Calculated properties

Calculations on TaSi2 in P6222 (0.2 at.% excess Ta) with RPBE + dilute-defect thermodynamics (remark: the same calculation in r2SCAN missed its lab check on diffusion in compounds) yield a Q_eff(V_Si, ⟂ c, 300 °C) = E_f + Em of 1.35 eV, an effective activation energy for diffusion in the basal plane via the Ta antisite-vacancy pair at 300 °C (formation + migration) of 2.24 eV and a basal-plane apparent activation energy for diffusion by the Si interstitial mechanism at 300 °C, formation plus migration of 5.39 eV.
Calculations on orthorhombic rhodium silicide in Pnma (off-stoichiometric, +0.2 at.% Si) with RPBE + dilute-defect thermodynamics (remark: the same calculation in r2SCAN missed its lab check on diffusion in compounds) yield an Ea,eff for V_Si-mediated diffusion along [001] at 300 °C (formation + migration) of 4.87 eV and a c-axis effective activation energy for diffusion mediated by Si interstitials at 300 °C, E_f + Em of 1.81 eV.